Computed values

[r²SCAN] TiLaSb2(101) surface (space group P4/nmm), 11.9 Å film: surface energy = 0.98 J/m²
[HSE] Sn2AlNb5(101) surface (space group I4/mcm), 6.9 Å film: density of states within about 0.2 eV of the Fermi level = 0.554 states/eV per atom
[GGA-PBEsol] HfZrTaSi6 (space group P2): density of states within about 0.4 eV of the Fermi level = 0.281 states/eV per atom
[HSEsol] Al3Cu2Sr (space group Cmcm): density of states within about 0.4 eV of the Fermi level = 0.179 states/eV per atom
[GGA-PBEsol] Cu2La2O5 (space group P42/m), Ba at the La position, 1 in 8: density of states within about 0.4 eV of the Fermi level = 0.377 states/eV per atom
[rev-vdW-DF2] Cu3AsS4 (space group P-43m), Pd at the As position, 1 in 4: density of states within about 0.4 eV of the Fermi level = 0.482 states/eV per atom
[HISS] Bi4Ga4CdS(010) surface (space group R3m), 4.4 Å film: calculated smallest direct gap = 1.910 eV
[r²SCAN] Al3CuNi(11-20) surface (space group R3m), 8.3 Å film: density of states within about 0.2 eV of the Fermi level = 0.459 states/eV per atom
[r²SCAN] Bi2PtNi(10-10) surface (space group P-3m1), 11.1 Å film: surface energy = 0.68 J/m²
[GGA-PBEsol] Eu2O2S (space group P-3m1), neutral S-site vacancy, 30-atom cell: density of states within about 0.4 eV of the Fermi level = 2.228 states/eV per atom, spin polarisation near the Fermi level = 99.99 %, net spin moment of the cell = 74 μB, largest spin moment on one atom = 6.157 μB
[PET-OMAD-S (machine-learned potential)] AuY5Te4 (space group I4/m): elastic constant C44 = 13.95 GPa, Poisson's ratio (Hill average) = 0.301, longitudinal speed of sound in a polycrystal = 3.757 km/s, transverse speed of sound in a polycrystal = 2.003 km/s, elastic Debye temperature = 220.7 K
[WC] Mg6S5Se(010) surface (space group C2/m), 16.6 Å film: electron affinity = 3.33 eV